PBE gives the (010) surface of Pd2SiGe [Pmc21] (18.5 Å film) (remark: doubtful: it includes the strain energy of another functional's geometry) a surface energy σ of 1.39 J/m^2.

LDA gives a two-dimensional (2D) nanosheet of Mo$_3$S$_5$Se [#8] (2-layer) a cleavage energy E$_{cl}$ of 0.35 J/m^2.

PBEsol gives tetragonal perovskite strontium hafnate a CBM effective mass of 0.62 m_e.

PBE+D3 gives a (1 0 0) slab of MgO$_2$Sn [#129] (film thickness 6.2 Å) (remark: doubtful: it includes the strain energy of another functional's geometry) a surface energy σ of 0.95 J/m^2.

MACE-MPA-0+D3(BJ) (machine-learned potential) predicts that a neutral Hf vacancy (4-fold site) in Hf2CoAuSn2 [R3m] (24-atom cell, from the pure elements) has a defect formation enthalpy ΔH$_f$ of 2.65 eV.

PBEsol gives a (11$\bar{2}$0) slab of scandium aluminate [#161] (film thickness 5.1 Å) an electron affinity χ of 2.82 eV.

PBEsol gives the (0001) surface of HfSn2 [P6222] (10.3 Å film) an electronic DOS in a window of about ±0.2 eV centered on the Fermi energy of 0.682 states/eV per atom.

PET-OMat-S (machine-learned potential) gives the (100) surface of WP [I41md] (4.8 Å film) a surface energy σ of 2.28 J/m^2.

PET-MAD-S 1.6 (machine-learned potential) predicts that the (010) surface of YTlBr4 [Cmmm] (20.9 Å film) has a surface energy σ of 0.04 J/m^2.

HSEsol gives a (1 0 0) slab of BiIO$_2$Sr [#63] (film thickness 11.7 Å) a computed minimum direct band gap of 2.555 eV.

SevenNet-0 (machine-learned potential) predicts that Li$_2$NbO$_6$Os [#148] has a G$_H$ of 62.09 GPa, a Young's modulus (Voigt–Reuss–Hill average) of 159.9 GPa and an ω$_{max}$(Γ) of the simulation cell of 754.9 cm⁻¹.

PBEsol gives H$_6$Na$_2$O$_{10}$SSe [#1] a ΔH$_f$ of -1.29 eV/atom.